Computed values

When Ca2Ni2Cu [Cmce, no. 64] is calculated with r²SCAN+rVV10, for the best-conducting or the mean polarisation, the energy ħω_pl of the lowest plasma resonance (highest-conductivity or mean polarisation) is 7.92 eV.

When Al2Se5 [C2/m] is calculated with an independent-particle absorption spectrum (r²SCAN, shifted to HSE06's gap), the theoretical optical absorption edge minus bandgap is 0.48 eV, the refractive-index anisotropy at 589 nm is 1.709 and the n(589 nm) is 3.49.

We ran r2SCAN meta-GGA on ZrPt [Pm-3m, no. 221] and found that its density is 12.74 g cm⁻³, its E_compound − E_competing phases is 231 meV atom⁻¹, its E_coh is 6.66 eV atom⁻¹ and its density of states at the Fermi level is 0.94 per eV per atom.

We ran r2SCAN meta-GGA on Fe7Ni2 [C2/m] and found that its incompressibility is 182 GPa.

We ran Meep, on r²SCAN+U with the gap of HSE06 on TiV2O7 [Pa-3, no. 205] and found that its wire-grid PER at 365 nm is 0.6 dB and its transmittance of the wire-grid polariser at a wavelength of 365 nm is 96 %.

We ran r2SCAN meta-GGA on a (010) slab of CaRhSn2 [Cmcm, no. 63] and found that its surface formation energy is 0.7 J/m2.

We ran Boltzmann transport with scattering in proportion to the density of states (r²SCAN's bands fitted to HSE06's, with spin-orbit coupling) on Y2CSe [R-3m, no. 166] (temperature: 600, bands: hse06, doping: 19) and found that its S (n_e = 10¹⁹ cm⁻³, T = 600 K, τ⁻¹ ∝ DOS) is -254 μV K⁻¹ and its Seebeck coefficient at 600 K and a hole concentration of 10¹⁹ cm⁻³ (scattering rate proportional to the DOS) is 176 μV K⁻¹.

We ran r²SCAN+rVV10 on SnP2S6 [R3] and found that its density is 3.04 g cm⁻³, its E_compound − E_competing phases is -48 meV atom⁻¹ and its E_coh is 3.60 eV atom⁻¹.

When a (102) slab of SrNi2As2 [I4/mmm, no. 139] (no spin) is calculated with r2SCAN meta-GGA, the work function φ is 4.0 eV.

When Mg4ZnSe5 [Cmc2_1, no. 36] is calculated with HSE06 hybrid DFT, the theoretical direct gap E_g^dir is 3.40 eV.

We ran DFT (PBEsol) on TiCd [P4/nmm, no. 129] and found that its formation enthalpy is -0.1 eV atom⁻¹.

When a (10-2) slab of InTa3O9 [P2_1/m, no. 11] is calculated with r²SCAN+rVV10, the surface formation energy is 1.1 J/m2.

We ran r2SCAN meta-GGA on a (10-14) slab of Th2CN [R-3m, no. 166] and found that its work function φ is 1.7 eV.

We ran derived from Berry phases for the Born charges (r²SCAN+U) on Mg4VO5 [C2/m, no. 12] and found that its largest principal value of Z*(V) is 1.79 e.

We ran r²SCAN+U on W2O5 [P2/m, no. 10] and found that its modulus of rigidity (G) is 80 GPa and its tensile modulus is 214 GPa.

We ran HSE06 hybrid DFT on HfTeO5 [C2/c] and found that its theoretical direct gap E_g^dir is 4.07 eV.

When stannite CuZn2InSe4 is calculated with DD-r²SCANH with spin-orbit coupling, the theoretical energy band gap is 1.5 eV.

When Gd2Ni2Cl [P-6m2] is calculated with Boltzmann equation in r²SCAN+rVV10 (remark: without scattering by electrons or spins; metallic, and in good metals electrons carry most of the heat; the lattice part leaves out scattering by electrons, so may be too high), the anisotropy factor κ_lat(max)/κ_lat(min) at T = 300 K from the BTE with the r2SCAN meta-GGA is 2.70, the smallest eigenvalue of the κ_L tensor at 300 K (r2SCAN-BTE) is 0.70 W m-1 K-1 and the direction-averaged lattice thermal conductivity κ_L at 300 K from dispersion-corrected r2SCAN is 1.49 W m-1 K-1.

We ran r²SCAN, from the Fermi surface on ZrAl4C4 [P-3m1, no. 164] and found that its mean intraband plasma frequency is 1.83 eV.

We ran phonons alone in r²SCAN, at 300 K on Sr3Ni4As4 [C2/m, no. 12] (spin-orbit: if heavy) and found that its phonon-limited electrical resistivity at 300 K is 79.14 uOhm cm and its electronic mean free path ℓ at T = 300 K from r²SCAN, with any spin–orbit coupling correction included is 2.9 nm.

We ran r2SCAN meta-GGA on Ta2Mo [I4/mmm] and found that its density is 14.81 g cm⁻³, its E_compound − E_competing phases is -2 meV atom⁻¹, its E_coh is 7.34 eV atom⁻¹ and its density of states at the Fermi level is 0.92 per eV per atom.

When In3SiO6 [R-3, no. 148] is calculated with r2SCAN meta-GGA, the density is 6.49 g cm⁻³, the E_compound − E_competing phases is 238 meV atom⁻¹, the E_coh is 4.81 eV atom⁻¹ and the density of states at the Fermi level is 0.11 per eV per atom.

We ran PBEsol, with HSE06's band energies on YAlN2 [Pmc2_1, no. 26] and found that its magnitude of the thermoelectric power α for electron doping of 10¹⁸ cm⁻³ within that model is 320 μV K⁻¹ and its m*_DOS (electrons, HSE06 bands) is 0.34 mₑ.

When Ag2MgGeTe4 [I-4] (temperature: 900, bands: hse06, carriers: electrons, doping: 19) is calculated with phonons at Γ and the response to a field (r²SCAN), the relative permittivity ε_r (static, AMSET input) is 11.8 and the effective polar optical phonon energy ħω_po is 21 meV.